Computed values

clean a-InGaZnO4 slab, O atom (in C6H15O3Si; bonded to C and Si; one of 2 alike) of reacted Si(OEt)4 (split into C6H15O3Si (on O and Zn) and C2H5O (on Zn)), 0.86 nm⁻² coverage
functional: HSE06 ΔSCF on r2SCAN+rVV10 geometries
remark: not checked against measurements; one small patch, and a learned potential made the glass; other products may be lower
O 1s core-level shift relative to O bonded to C and Si in gas-phase TEOS: 0.81 eV